| Crystal | Space group | Case | Theory | n-type DOS effective mass m_d* at the HSE06 level [mₑ] |
|---|---|---|---|---|
| ordered Mg₀.₅Hg₀.₅Se | I-42d, #122 | - | HSE06 with spin-orbit coupling where it matters, at 300 K | 0.15 |
| ordered BePbAs₀.₅P₁.₅ | C2, #5 | - | HSE06 with spin-orbit coupling where it matters, at 300 K | 0.52 |
| Ba₃Sn₂O₇ | I4/mmm, #139 | - | HSE06 with spin-orbit coupling where it matters, at 300 K | 0.38 |
| InAl₂N₃ | Cmc2₁, #36 | - | HSE06 with spin-orbit coupling where it matters, at 300 K | 0.28 |
| Zn4Se3S | R3m | - | HSE06 with spin-orbit coupling where it matters, at 300 K | 0.16 |
| chalcopyrite MgSnP₂ | - | - | HSE06 with spin-orbit coupling where it matters, at 300 K | 0.17 |
| ordered In₀.₅Al₀.₅N | Pna2₁, #33 | - | HSE06 with spin-orbit coupling where it matters, at 300 K | 0.23 |
| Ge3Te2Se | P-3m1 | - | HSE06 with spin-orbit coupling where it matters, at 300 K | 0.15 |
| CaGa₄O₇ | C2/c, #15 | - | HSE06 with spin-orbit coupling where it matters, at 300 K | 0.38 |
| ordered Ge₀.₁₂₅Si₀.₈₇₅ | P-43m, #215 | - | HSE06 with spin-orbit coupling where it matters, at 300 K | 0.36 |
| wurtzite-derived orthorhombic ZnSnN₂ | Pna2₁, #33 | carriers: electrons | HSE06 with spin-orbit coupling where it matters, at 300 K | 0.12 |
| forsterite (Mg₂SiO₄) | - | - | HSE06 with spin-orbit coupling where it matters, at 300 K | 0.42 |